Q: What does r2SCAN+rVV10 give for the band of the bend of OH bonded to Si (mixed with the Si-O stretch of OH bonded to Si; one mode per cell) at the reacting site before the step O-H* + O-Hf(NEtMe)3* → (O)2Hf(NEtMe)2* + HNEtMe (earlier: Hf(NEtMe)4 binds at O-H and loses NEtMe as HNEtMe) on amorphous SiO₂ with 4.1 OH/nm² (1.5 nm² cell) (remark: such values missed their lab check in r2SCAN+rVV10; one small patch, and a learned potential made the glass)?
A: The harmonic wavenumber is 1057 cm-1.